Simulation summary

Zr3Ta2C5 in C2/m, W substituting for Zr (site 2 of 2), 1 in 9 / r2SCAN+SOC (remark: doubtful: it includes the strain energy of another functional's geometry) / substitution energy: 2.83 eV
Ga4ScAlN6 in Cm, monoclinic, P_N center (site 2 of 6), 1 in 18 / r2SCAN meta-GGA / substitution energy: 3.78 eV
CdIn2O4 in I41/amd, F substituting for O, 1 in 16 / SevenNet-0 (machine-learned potential) / substitution energy: -0.75 eV
TiSnS2Se2 in P2/m, monoclinic, Nb_Sn center, 1 in 4 / rev-vdW-DF2 / substitution energy: -2.29 eV
W3MoSe6Te2 in P3m1, trigonal, As_Te center (site 2 of 2), 1 in 8 / PBE+D3(BJ) / substitution energy: 0.44 eV
FeNiAs4 in R-3m, Al substituting for Fe, 1 in 4 / DFT (PBEsol) / substitution energy: 0.27 eV
Y2ScAlN4 in R-3m, rhombohedral, Si_N center (next to 3 Al and 3 Y), 1 in 16 / MACE-MPA-0 (machine-learned potential) / substitution energy: 3.17 eV
AgInS2 in Fdd2, Hg substituting for Ag, under -1% of biaxial strain in the (110) plane, 1 in 8 / DFT (PBEsol) / substitution energy: 0.73 eV
InGa2As2Sb in Cm, monoclinic, Zn_Ga center, under -1% of biaxial strain in the (001) plane (on the ordered crystal's own axes), 1 in 10 / r2SCAN meta-GGA / substitution energy: 0.27 eV
Hf2ZrC3 in Immm, orthorhombic, S_C center (site 2 of 2), 1 in 15 / PET-OMat-S (machine-learned potential) / substitution energy: -1.11 eV
boron nitride (BN), C_N center in a sheet, 1 in 16 / DFT (PBEsol) / substitution energy: 4.53 eV
Ga2BiSe4 in P4/nnc, tetragonal, Zn_Ga center (site 1 of 2), 1 in 8 / DFT (PBEsol) / substitution energy: 1.07 eV
WMoSe4 in P-6m2, Bi substituting for Mo, under +2.4% of biaxial strain in the (0001) plane, 1 in 4 / LAK (remark: doubtful: it includes the strain energy of another functional's geometry) / substitution energy: 6.27 eV
coloradoite (mercury(II) telluride), Cu_Hg center, 1 in 16 / DFT (PBEsol) / substitution energy: 0.34 eV
Cu2HfP2 in P-3m1, trigonal, Te_P center, 1 in 12 / DFT (PBEsol) / substitution energy: 1.47 eV
Ge3As4 in P31c, trigonal, C_As center (site 2 of 4), 1 in 16 / DFT (PBEsol) / substitution energy: 2.22 eV